{"compound": "amorphous SiO2 film surface with an areal OH density of 4.1/nm²", "system": "tricarbonyl(trimethylenemethane)ruthenium adsorbed on a full inhibitor layer of butyltrihydroxysilane (bound by Si(nBu)(OH)3 + H* → SiC4H11O2* + H2O; 2.8 per nm²), less one molecule per cell,, 1.45 nm² cell, gas at 10 Pa", "method": "transition-state theory on ωB97M-V//r2SCAN+rVV10", "remark": "not checked against measurements; one patch of a glass that a learned potential made; the slab has a lower form; with estimated vibrations", "log10 of the equilibrium fractional coverage by the intact molecule, ignoring reactions (250 °C)": -7.6}